First-principles data

Formula, Space group, Case, Functional, Work function Φ [eV]
WFe2 intermetallic, #194, (21-30) slab, DFT (r2SCAN), 4.28